Simulation summary

At the AM05 level, kesterite-type CZTS shows a calculated direct band gap of 0.266 eV.